When [ZnI2(H2O)2]⁰(aq) (tetrahedrally coordinated, S = 0 state) is calculated with B3LYP-D4/C-PCM with no outer waters, the bond length r(O-H) at the H bearing the most positive charge is 0.973 Å, the zero-point energy (ZPE) is 132.3 kJ mol⁻¹ and the CN_Zn is 4.